Simulation summary

| Formula | Symmetry | Case | Theory | Remark | Result |
|---|---|---|---|---|---|
| Nb2Co7 | No. 12 | - | r2SCAN meta-GGA | doubtful | volume 12 Å³/atom |
| Ag4Cu3Al | No. 160 | palladium-for-silver substitution (Pd_{Ag}) (site 1 of 4), site fraction 1/16 | r2SCAN meta-GGA | - | density of states within about 0.4 eV of the Fermi level 0.267 states/eV per atom |
| Ba4CaF10 | No. 87 | - | HSE06 hybrid DFT | - | computed band gap 8.7 eV |
| Ba2CuWO6 | I4/mmm | Cl substituting for O (5-fold site), 1 in 24 | r²SCAN+rVV10 | - | net spin moment of the cell 3 μB; largest spin moment on one atom 0.593 μB |
| La4SnPTe2 | No. 10 | - | SOGGA | - | density of states within about 0.4 eV of the Fermi level 0.378 states/eV per atom |
| Pd6CuIn5 | No. 12 | neutral indium vacancy defect (Vac_{In}) (site 1 of 3), 24-atom cell, μ_i = μ_i(pure element) | r2SCAN meta-GGA | doubtful | formation energy 1.7 eV |
| CdHg2S3 | C2 | Bi substituting for Hg, 1 in 8 | HSE06+D3(BJ) | - | computed widest gap near the Fermi level 1.286 eV; computed gap between filled and empty levels 0.000 eV |
| Na2LiCoH6 | No. 225 | - | DFT (PBEsol) | without LO-TO splitting | highest zone-center phonon 1891 cm-1 |
| MnFeGe | P31m | Pb substituting for Ge (next to 6 Fe and 3 Mn), 1 in 9 | BEEF-vdW | - | density of states within about 0.4 eV of the Fermi level 0.703 states/eV per atom; spin polarisation near the Fermi level -41.82 %; largest spin moment on one atom 3.125 μB |
| AgAlTe2 | I-42d | Sn substituting for Te, 1 in 16 | HSE06 hybrid DFT | - | computed gap between filled and empty levels 0.969 eV |
| In6GaAlP8 | No. 160 | neutral indium vacancy defect (Vac_{In}) (site 5 of 6), 48-atom cell, μ_i = μ_i(pure element) | r2SCAN meta-GGA | - | formation energy 4.7 eV |
| NaTePO5 | P-1 | N substituting for O (site 5 of 5), 1 in 20 | DFT (PBEsol) | - | net spin moment of the cell 1 μB; largest spin moment on one atom 0.368 μB |
| RuCo2Ni | No. 187 | - | SevenNet-l3i5 (machine-learned potential) | - | elastic constant C44 68.96 GPa; Poisson's ratio (Hill average) 0.329; longitudinal speed of sound in a polycrystal 5.519 km/s; transverse speed of sound in a polycrystal 2.784 km/s; elastic Debye temperature 407.1 K |
| HfTiSnS6 | Cm | - | TASK | - | electron effective mass 0.74 m_e |
| (110)-oriented KHgTlTe surface | No. 216 | 8.5 Å thin film | TASK | doubtful: the cells may differ in a second way, such as a distortion that only some of them made, so their differences needn't come from the stated change | ionization potential 3.8 eV |
| LaPd4Sn2 | P42/mnm | (100) surface, 8.0 Å film | MS0 | - | work function 3.8 eV |
| In3GaAs2Sb2 | Pmm2 | - | PBE0 | - | computed widest gap near the Fermi level 0.621 eV; computed gap between filled and empty levels 0.621 eV |
| rock-salt InAs | No. 225 | tungsten-for-indium substitution (W_{In}), site fraction 1/16 | r²SCAN+D3(BJ)-ATM | - | density of states within about 0.4 eV of the Fermi level 0.409 states/eV per atom |
| Al3BP2As2 | No. 160 | - | r2SCAN meta-GGA | - | lattice constant a 3.793 Å; lattice constant c 37.57 Å |
| LaAgMo2O8 | I-4 | - | HSE06 hybrid DFT | - | formation energy -2.2 eV/atom |
| TiNiGa | P-62m | (10-10) surface, 11.6 Å film | r2SCAN meta-GGA | - | work function 4.2 eV |
| (100)-oriented Pd2SeS3 surface | No. 4 | 5.8 Å thin film | r²SCAN+rVV10 | - | electron affinity 4.7 eV |
| Ni2CuAl3 | No. 11 | neutral copper-on-nickel antisite defect (Cu_{Ni}) (site 2 of 2), periodic cell with 24 atoms | AM05 | - | density of states within about 0.4 eV of the Fermi level 0.271 states/eV per atom |
| W2S3Te | No. 8 | - | HSE06+D3(BJ) | - | computed band gap 1.3 eV |